Compound  Case  Functional  Remark  Result
monoclinic (P21/c) Hf0.5Zr0.5O2 with Ge on 3.12% of the cation sites and Ce on 3.12% of the cation sites  stress-free, one quasi-random Hf15Zr15GeCeO64 cell  r2SCAN+rVV10  not checked against measurements  relative energy (polar Pca2_1 phase = 0) -28.0 meV per formula unit
am-In2O3  O atom (bonded to 4 In at 2.10 to 2.31 Å) (the lower in coupling of 2 such), defect-free quenched configuration #5  r2SCAN with semicore states  such values missed their lab check; a learned potential made the glass  electric quadrupole coupling constant C_Q of the O-17 nucleus 2.43 MHz
P_C near the 4H-SiC(11-20)/SiO2 interface  distance 2.1 Å from interface 1 into 4H-SiC  HISS  one site in one model; shallow levels aren't counted  stable charge state in the p-type limit (E_F at the top of the 4H-SiC valence band) 1 e; stable defect charge in the n-type limit (E_F = E_CBM) of 4H-SiC -1 e
monoclinic hafnia  complex of a Ti-on-Hf substitution and a F interstitial defect, charge -2, spin 1/2, about C1 symmetry, nucleus: Hf with 7 O at 2.06 to 2.24 Å, 3.37 Å from the atom with the most spin  HSE06  hardly checked against measurements for such a metal; the isotropic part lacks core polarization  ¹⁷⁷Hf Fermi contact hyperfine interaction 6.45 MHz; dipolar ¹⁷⁷Hf hyperfine coupling constant T (A∥ = a_iso + 2T) -0.20 MHz